According to DFT-PBEsol, Ca3MoO6 in R3 (remark: doubtful) has an orientationally averaged effective hole mass (harmonic average) of 4.526 m0.
According to LAK, InCaGeH in P3m1 has an orientationally averaged effective hole mass (harmonic average) of 0.462 m0.